Simulation summary

rVV10 gives 1T-platinum disulfide (sheared by +1.12% between the [1-100] and [0001] axes) a calculated direct band gap of 0.666 eV. DFT-PBEsol predicts that Tl2PdCl3Br (space group Amm2) has a lowest optical phonon frequency at Γ (imaginary shown as negative) of 33.28 1/cm, a mean electronic dielectric constant ε∞ of 4.296 and a long-wavelength index of refraction (isotropic average) of 2.073. DFT-HSE06 gives BeGeN2 (space group I-42d) an enthalpy of formation of -0.68 eV per atom. PET-OMat-S (machine-learned potential) predicts that magnesium cobalt antimonide (MgCoSb) (space group F-43m) has a lowest optical phonon frequency at Γ (imaginary shown as negative) of 183.7 1/cm. DFT-r2SCAN gives lithium tin arsenide (LiSnAs) (space group P63mc) an atomic volume of 23.0 Å^3/atom. DFT-r2SCAN gives rubidium hexabromotitanate(IV) (Rb2TiBr6) (space group Fm-3m) a calculated band-gap energy of 1.75 eV. DFT-PBEsol gives B19 WIr ((010) in-plane biaxial strain of -2.25%, no out-of-plane cell relaxation) (remark: without LO-TO splitting) a highest Γ-point phonon frequency of 216 1/cm. DFT (LDA) predicts that baddeleyite-type titanium dioxide (space group P21/c) (sheared by +3% between the [100] and [010] axes) has a calculated band-gap energy of 2.13 eV. Measurements on unstrained TiO2 (anatase, I41/amd) find a band gap of 3.3 eV. DFT-PBEsol gives V7Cr (space group I4/mmm) a B0 of 206 GPa. PET-OMat-S (machine-learned potential) predicts that In2AlGaB2Sb6 (space group P1) has a lowest optical phonon frequency at Γ (imaginary shown as negative) of 40.28 1/cm. DFT-PBEsol gives CdTl4Sb4Se (space group R3m) an atomic volume of 35.1 Å^3/atom. DFT-PBEsol gives BaAu2SiTe3Se (space group P1) an atomic volume of 29.8 Å^3/atom.